Calculated properties

Q: What does transition-state theory with Eckart tunneling on ωB97M-V//ωB97X-D3(BJ) give for the gas-phase oxidative addition of H2 to Pt(CH2CHCH2)2 to form PtH2(CH2CHCH2)2 (remark: this method missed its lab check on rates; may be far slower at low pressure)?
A: The log10 of the rate constant in cm³ molecule⁻¹ s⁻¹ (100 °C, high-pressure limit) is -22.6, the log10 of the rate constant in cm³ molecule⁻¹ s⁻¹ (200 °C, high-pressure limit) is -20.3, the log10 of the rate constant in cm³ molecule⁻¹ s⁻¹ (300 °C, high-pressure limit) is -18.8 and the log10 of the rate constant in cm³ molecule⁻¹ s⁻¹ (400 °C, high-pressure limit) is -17.7.

Task: estimate the ωB97X-D3(BJ) result for gaseous Sb(NH2) (name: amidoantimony) (remark: a ground state's spin is unsure).
Answer: Hirshfeld charge on the Sb atom 0.12 e, Hirshfeld charge on the amido ligand -0.12 e, Hirshfeld spin population on the Sb atom 1.81 and Hirshfeld spin population on the amido ligand 0.19

Task: estimate the optB88-vdW//rev-vdW-DF2 result for the formation of CH* and an adsorbed nitrogen atom from HCN* on silicon-terminated C49-type TiSi2(021) (Miller indices for a < c < b) (remark: the same calculation in rev-vdW-DF2 missed its lab check).
Answer: activation barrier from the adsorbed reactant 0.79 eV and energy of the transition state relative to the gas-phase reactant -1.12 eV

Task: estimate the HSE06//r²SCAN+rVV10 result for GaN(10-10), with one OH on each top Ga and one H on each top N (remark: a thin slab's edges, which may be those of its other face).
Answer: valence band maximum relative to the vacuum level -7.10 eV and conduction band minimum relative to the vacuum level -3.26 eV

Q: What does DFT (PBEsol) give for antipolar orthorhombic Hf0.5Zr0.5O2 (space group Pbca) in which gadolinium and silicon substitute for 6.25% and 3.12% of the cations, respectively, and 1.56% of the oxygen sites are left empty to compensate (stress-free, one quasi-random Zr15Hf14Gd2SiO63 cell) (remark: not checked against measurements)?
A: The shortest edge of the pseudocubic cell is 5.033 Å, the middle edge of the pseudocubic cell is 5.086 Å and the longest edge of the pseudocubic cell is 5.233 Å.

Q: What does r²SCAN on HSE06 geometries give for Zn in an interstitial position (Zn_{i}) in diamond cubic elemental silicon (charge +1, spin 1/2, about Td symmetry, nucleus: Si with 4 Si at 2.36 to 2.42 Å and 1 Zn at 2.76 Å, 2.76 Å from the atom with the most spin, mean of 6 alike) (remark: probably depends on the cell's size; the isotropic part lacks core polarization)?
A: The isotropic ²⁹Si hyperfine coupling a is -24.8 MHz and the axial ²⁹Si hyperfine coupling b (A∥ = a + 2b) is -0.32 MHz.

Task: estimate the RPBE//rev-vdW-DF2 result for *CH3CHC → *CH2CHC + *H over Rh(111) (remark: not checked against measurements).
Answer: reaction energy (each species adsorbed separately) 0.30 eV

Task: estimate the harmonic transition-state theory on rev-vdW-DF2 result for the reaction Ru(acac)2(CO)2* → Ru(acac)(CO)2* + acac* on Ru(0001) (acac: acetylacetonate) (remark: this method missed its lab check on barriers; DFT didn't follow the whole path).
Answer: log10 of the forward rate constant in s⁻¹ (200 °C) 5.6, log10 of the forward rate constant in s⁻¹ (300 °C) 7.0, log10 of the forward rate constant in s⁻¹ (400 °C) 8.0, log10 of the backward rate constant in s⁻¹ (300 °C, per site at unit coverages) -7.0 and log10 of the reaction probability per collision from the gas (300 °C) 0.0

Task: estimate the HISS result for Cl_O in amorphous In-Ga-Zn-O (In:Ga:Zn = 1:3:2) (Fermi level at the conduction band minimum, against ½Cl2 and ½O2) (remark: a learned potential made the glass; not checked against measurements).
Answer: standard deviation over sites of the formation energy (charge +1) 0.32 eV

Q: What does RPBE-D3//r²SCAN+rVV10 give for BuPO3H2 adsorbed on amorphous SiO2 with 4.1 F per nm² (coverage 0.69 per nm², intact) (remark: not checked against measurements; one small patch, and a learned potential made the glass; the surface is metastable, as it has a lower form)?
A: The adsorption energy (negative if bound) is -0.89 eV.

Task: estimate the r2SCAN meta-GGA result for a W–Li defect pair (W_{In}–Li_{Zn}) in indium gallium zinc oxide (P2/m, No. 10) (with its cations ordered, in its lowest form at each charge) (remark: the supercell may bias an open shell's anisotropy; not checked against measurements).
Answer: slope of the formation energy with tensile biaxial strain in the (001) plane (charge 0) 38 meV/% and slope of the formation energy with tensile strain under uniaxial stress along [100] (charge 0) -8 meV/%

Q: What does B3LYP-D4/C-PCM give for the first intermediate in the aqueous cleavage of the Si-N bond of Si(NH2)3-N(SiH3)2 (a cluster model of silicon nitride) by acid hydrolysis with H3O⁺ (3 further explicit waters, etchant at 1 mol/L, associative path; at this point: adduct)?
A: The Si-N distance (bond to the leaving group) is 1.753 Å, the Si-O distance (new bond) is 1.901 Å and the angle between the new bond and the bond to the leaving group is 92 degrees.

Q: What does transition-state theory on r²SCAN+rVV10 give for the reaction H* + H* → H2(g) (recombinative desorption) at the two atoms of one dimer (Ge-H and Ge-H) on otherwise clean Ge(001)-2×1 (2.56 nm² cell) (remark: this method missed its lab check on barriers; a higher saddle may lie on the way; other bonds change too; the surface rearranged as it relaxed)?
A: The log10 of the rate constant of crossing the barrier in s⁻¹ (300 °C) is -2.9, the log10 of the rate constant of crossing the barrier in s⁻¹ (400 °C) is -0.4 and the log10 of the rate constant of crossing the barrier in s⁻¹ (500 °C) is 1.4.

Task: estimate the r2SCAN meta-GGA result for P42/nmc tetragonal Hf0.5Zr0.5O2:(Al,F), Al on 3.12% of cation sites, F on 1.56% of anion sites (stress-free, one quasi-random Zr16Hf15AlO63F cell) (remark: the same calculation in r2SCAN+rVV10 missed its lab check; the tetragonal cell is distorted, and is tetragonal only on average; functionals disagree widely).
Answer: mean static permittivity (at fixed strain) 34.3, lowest principal static permittivity (at fixed strain) 18.4, middle principal static permittivity (at fixed strain) 41.3 and highest principal static permittivity (at fixed strain) 43.2

Task: estimate the r²SCAN+rVV10 result for Pt(MeCp)Me3 adsorbed on bare NiSi(010), in the setting Pnma, whose b is the shortest axis (coverage 0.89 per nm², intact) (remark: partly dissociated, with a bond stretched by over 18%; the thin slab distorts; the surface is metastable, as it has a lower form; at best metastable, as a reacted form is lower in r2SCAN+rVV10).
Answer: deformation energy of the surface 0.15 eV, deformation energy of the adsorbate 2.78 eV, interaction energy of the deformed adsorbate and surface -4.63 eV and nonlocal dispersion term of the adsorption energy -0.77 eV

Task: estimate the B3LYP-D4/C-PCM result for the fourth transition state in the aqueous cleavage of the Ge-O bond of GeCl3-OGeH3 (a cluster model of GeO2) by HF2⁻ (3 further explicit waters, etchant at 1 mol/L, associative path; at this point: Ge-O breaks).
Answer: Ge-O distance (bond to the leaving group) 3.051 Å and magnitude of the imaginary frequency 42 cm-1